DFT results

TaMo4S10 (Cm), two-dimensional (2D) nanosheet, 1 layer | HSE06+D3(BJ) (remark: doubtful: it includes the strain energy of another functional's geometry) | enthalpy of formation: -0.96 eV/atom
CuTaNbSb3 (I2_12_12_1) | optB86b-vdW (remark: doubtful: it includes the strain energy of another functional's geometry) | CuNb2Sb3–CuTa2Sb3 mixing energy (P-4m2 endmembers as reference): -1.283 meV/atom
Ga7AlN6P2 (P3m1), S_P (next to 1 Al and 3 Ga), 1 in 8 | DFT-PBEsol | substitutional energy: -0.49 eV
SnPt4S3Se7 (P3m1) | r2SCAN+rVV10 | computed max. energy gap near E_F: 0.290 eV | computed gap between the highest occupied and lowest unoccupied levels: 0.290 eV
Hf6PtBi (Pm-3), Pd_Pt, 1 in 4 | DFT-PBEsol | DOS within ~0.4 eV of E_F: 0.852 states/eV per atom
Pd5Cu3 (Cmmm), neutral V_Pd (site 2 of 3), 32-atom cell | DFT-r2SCAN | DOS within ~0.4 eV of E_F: 0.862 states/eV per atom
AlB2P2As (Cmc21) | HSE06+SOC | computed max. energy gap near E_F: 1.006 eV | computed gap between the highest occupied and lowest unoccupied levels: 1.006 eV
RuO3 (P6322), (11-20) surface, 7.1 Å film | HSE12 (remark: doubtful) | electron affinity (EA): 7.05 eV
TiNbZn2 (P4/mmm), neutral C_i, 32-atom cell | DFT-PBEsol | DOS within ~0.4 eV of E_F: 0.657 states/eV per atom
Fe5C2 (C2/c), (001) slab, 4.9 Å film | DFT-PBEsol | WF: 4.54 eV
Mn2ZnO6 (P-31m), (10-11) surface, 11.9 Å film | DFT-PBEsol | computed band-gap energy: 0.00 eV
Mg3MoN3 (Cmcm) | DFT-r2SCAN | a: 8.386 Å | lattice constant b: 8.705 Å | lattice parameter c: 4.434 Å
NbMoAl6 (C2/m) | SCAN+rVV10 | magnetization M: 0.08 μB/atom
TaSi2 (P3_212), Pb_Ta, 1 in 9 | HISS | DOS within ~0.4 eV of E_F: 0.235 states/eV per atom
Ag2Sn3Se8 (C2/m), (110) surface, 13.0 Å film | DFT-HSE06 | ionisation energy: 5.76 eV
InGa2Te3 (Cm), two-dimensional (2D) nanosheet, 2 layers | HLE16 | computed minimum vertical band gap: 1.679 eV
Ti2Ga3 (P4/m), (110) surface, 17.6 Å film | DFT-r2SCAN | surface energy: 2.11 J m-2
ZnHfN2 (I-42d), C_N, 1 in 16 | DFT-PBEsol | substitutional energy: 4.11 eV
BaSrMg4 (F-43m), neutral H_i, 24-atom cell | DFT (LDA) | DOS within ~0.4 eV of E_F: 0.753 states/eV per atom
Ga2Al4N3As3 (P3m1), Si_Al (next to 4 As), 1 in 12 | DFT-PBEsol | substitutional energy: 0.71 eV
NbIr3 (Pm-3m), Al substituting for Nb, 1 in 8 | DFT-PBEsol (remark: doubtful) | substitutional energy: 0.62 eV
Cd2SnO4 (Pbam), (110) surface, 9.7 Å film | vdW-DF-cx | electron affinity (EA): 5.02 eV
Hf3Rh2CuGaAl2 (Cm), neutral Hf_Rh, 27-atom cell, from the pure elements | r2SCAN+SOC (remark: doubtful: it includes the strain energy of another functional's geometry) | formation energy E_f: 4.07 eV
Zn7Al (Fm-3m), Ge_Al, 1 in 4 | DFT-HSE06 | DOS within ~0.4 eV of E_F: 0.275 states/eV per atom
ZrSnPt3Se10 (P3m1), Bi_Se (site 7 of 10), 1 in 30 | HSE06+D3(BJ) | DOS within ~0.4 eV of E_F: 0.129 states/eV per atom
TaNb3Co2Si4 (C2) | PET-OMat-S (machine-learned potential) | mean atomic volume: 14.3 Å^3/atom
HfV3In2C2 (P3m1), Ti_V (site 3 of 3), 1 in 12 | optB88-vdW | DOS within ~0.4 eV of E_F: 0.629 states/eV per atom
Ba2Au (Fd-3m), (001) surface, 9.9 Å film | v2-sregTM | DOS within ~0.2 eV of E_F: 0.990 states/eV per atom
MnAlTe4 (P2/m), two-dimensional (2D) nanosheet, 2 layers | DFT-HSE06 | maximum atom-resolved spin moment: 3.864 Bohr magnetons
Zr5NbC6 (C2/m), N_C (site 2 of 2), 1 in 18 | r2SCAN+D3(BJ) | DOS within ~0.4 eV of E_F: 0.214 states/eV per atom
TiSn2PtSe8 (P1), neutral Se vacancy (site 3 of 8), 24-atom cell, from the pure elements | r2SCAN+rVV10 | formation energy E_f: 1.49 eV
Sr2ZnO2I2 (I4/mmm), two-dimensional (2D) nanosheet, 1 layer | HISS+SOC | computed band-gap energy: 3.90 eV